DFT results

CaMo2O4 (space group Cmcm, no. 63) / r²SCAN+U / mean atoms-in-molecules (AIM) charge on Ca 1.57 e / mean atoms-in-molecules (AIM) charge on Mo 1.91 e / mean atoms-in-molecules (AIM) charge on O -1.35 e
La3Pd2Au3 (space group Cmcm, no. 63) / DFT (r2SCAN) / mean atoms-in-molecules (AIM) charge on La 1.56 e / mean atoms-in-molecules (AIM) charge on Pd -0.79 e / mean atoms-in-molecules (AIM) charge on Au -1.03 e